First-principles data

Q: What does RPBE//r2SCAN+rVV10 give for the reaction C2H4(g) → C2H4* (addition to dangling bonds; one C atom bonds to each site) at the two atoms of one dimer (bare Si and bare Si) on 2×1-reconstructed clean Si(001) (2.36 nm² slab cell) (remark: not checked against measurements)?
A: The pre-reaction adsorption energy, negative when bound is -0.20 eV and the reaction energy relative to the separated reactants is -1.59 eV.